DFT results

intrinsic stacking fault (ISF) on the (111) plane of random zincblende ZnSe0.75Te0.25, in the absence of segregation by r2SCAN (remark: this method missed its lab check) → stacking fault energy 19.7 mJ/m²
hfac* + H2O* → Hhfac* + OH* on Rh(211), Hhfac: hexafluoroacetylacetone (enol), hfac: hexafluoroacetylacetonate by harmonic transition-state theory on RPBE//rev-vdW-DF2 → log10 of the site-normalized forward rate constant in s⁻¹ at unit coverages, 200 °C 6.8, log10 of the site-normalized forward rate constant in s⁻¹ at unit coverages, 300 °C 7.6, log10 of the site-normalized forward rate constant in s⁻¹ at unit coverages, 400 °C 8.1, lg(k_rev/s⁻¹) at 300 °C, site-normalised, unit coverages 3.7
rhombohedral Ag3BO3 [R32, #155] by r2SCAN (remark: the lattice has imaginary phonons at 295 K in one or more functionals) → unit-cell parameter a referred to hexagonal axes 10.072 Å, lattice parameter c (hexagonal setting) 3.190 Å
a-InGaZnO4 obtained at a quenching rate of 3 K ps⁻¹, Zn atom (bonded to 5 O at 2.00 to 2.30 Å), melt-quench model no. 8, without defects by r²SCAN with semicore states (remark: such values missed their lab check; a learned potential made the glass) → C_Q (e²qQ/h) of ⁶⁷Zn -21.4 MHz
a-In2O3, In atom (bonded to 5 O at 2.07 to 2.18 Å), melt-quench model no. 4, without defects by LAK on r²SCAN geometries (remark: such values missed their lab check, which had only other elements; a learned potential made the glass) → ¹¹⁵In quadrupolar coupling constant C_Q 205 MHz
In-Ga-Zn oxide (amorphous, 4:2:3 metal atomic ratio), O atom (bonded to 3 In and 1 Zn; 3.14 Å from the defect) at an O vacancy holding two H (charge +2; as one H on metal and a hydroxyl; the missing O was bonded to 3 In; nearest metals In at 2.0 Å, In at 2.2 Å, In at 2.2 Å, Ga at 3.0 Å and Zn at 3.1 Å) by LAK on r²SCAN geometries (remark: such values missed their lab check; a learned potential made the glass) → C_Q(¹⁷O) -3.67 MHz
RuO4 adsorbed on Si0.5Ge0.5(100)-(2×1), with one Cl on each dimer atom, coverage 0.82 per nm², intact by r²SCAN+rVV10 (remark: one random arrangement of the alloy; at best metastable, as a reacted form is lower in r2SCAN+rVV10; a bond of the surface opens) → shortest bond from adsorbate O to surface Si 1.68 Å, largest Ru-O bond length change upon adsorption 0.230 Å
hydroxylated monoclinic HfO2(-111) surface (2.3 terminal OH/nm², 2.3 bridging OH/nm²), N atom (in C4H11HfN2; bonded to 2 C and Hf, and to Hf of the surface; N-C 1.46 to 1.48 Å, N-Hf 2.15 Å, N-surface Hf 2.27 Å) of the adsorbed product of the step O-Hf(NMe2)3* → O-Hf(NMe2)(NMeCH2)* + HNMe2 (earlier: Hf(NMe2)4 binds at O-H and loses NMe2 as HNMe2), 0.76 nm⁻² coverage by HSE06 ΔSCF on r²SCAN+rVV10 geometries (remark: not checked against measurements; the product may have lower forms) → ΔEB(N 1s) vs. N bonded to 2 C and 1 Hf in Hf(NMe2)4(g) -0.08 eV
monoclinic Ga2O3 [C2/m, #12], β-Ga₂O₃ prototype, setting b < c < a, β = 104°, tensile axis ∥ [001], other σij = 0 by RPBE (remark: the same calculation in r2SCAN missed its lab check; the functionals may not fail in the same way; the crystal gives way abruptly) → theoretical tensile strength, taken at the first true-stress peak 17.9 GPa
gaseous Ni(OMe)2, name: dimethoxonickel by ωB97M-V//ωB97X-D3(BJ) → Ni 3d character of the excess-electron orbital in the relaxed anion 69 %, Ni 4s character of the excess-electron orbital in the relaxed anion 22 %, O 2p character of the excess-electron orbital in the relaxed anion 5 %, excess-electron orbital RMS radius (optimised anion) 1.2 Å
gaseous TaH2F2⁻, singlet, anion of: difluorodihydridotantalum by B2GP-PLYP-D3(BJ)//ωB97X-D3(BJ) (remark: a ground state's spin is unsure) → Eel(S = 1) − Eel(S = 0) 0.19 eV
one tantalum atom incorporated on the silicon sublattice in the outermost plane of the silicon-terminated (011) face of PtSi, lattice parameters b < a < c, Ta moves off the lattice site on relaxation by rev-vdW-DF2 (remark: a host atom moved far off its site) → vertical position of Ta above the clean surface's outermost atoms -0.51 Å, Ta displacement from the ideal lattice site 1.00 Å, shortest d(Ta–Pt) 2.48 Å, shortest d(Ta–Si) 2.51 Å, Bader effective charge of Ta 1.24 e, maximum host-atom displacement 1.50 Å
aqueous-phase ligand substitution step [Si(C2H4NO2)(OH)5]²⁻ + C2H5NO2 ⇄ [Si(C2H4NO2)2(OH)4]²⁻ + H2O, ligand, in any protonation state: glycinate by LC-ωPBE-D3(BJ)/SMD//B3LYP-D4 with no outer waters (remark: not checked against measurements, and ωB97M-V/SMD's mean absolute error on binding constants is 8.1 log units) → log_10 K (25 °C) 3.3
tetragonal SnO2 (P42/mnm) with 2.08% of the O atoms replaced by Br (1.1×10²¹ cm⁻³), periodic array of neutral dopants, at the undoped r2SCAN lattice, site symmetry m, no spin-orbit coupling by r2SCAN (remark: the same calculation in HSE06 missed its lab check; another form is close in energy, and other methods may prefer it) → computed bandgap shift upon doping, measured between the host-like band edges 0.019 eV
S substituting for Ti at the coincidence interface of C54 TiSi2(001) with bcc Ta(110), substituting for Ti 0.5 Å from the interface plane, one solute atom per 1.18 nm², matched at 6:15 surface cells, rotated by 10.7°, Ta strained by 1.6% and 0.2%, with a the shortest axis and c the longest by r2SCAN (remark: not checked against measurements; an idealized interface, with no sites tried inside the Ta; the solute relaxes over 1 Å off that site) → impurity segregation energy with respect to a substitutional lattice site in bulk TiSi2 (negative if bound) -2.86 eV
gas-phase ion-pair formation e⁻ + SiH(NHMe) → Si(NHMe)⁺ + H⁻ + e⁻ by r²SCAN-D4//ωB97X-D3(BJ) (remark: not checked against measurements) → thermodynamic energy threshold E_thr at 0 K 9.21 eV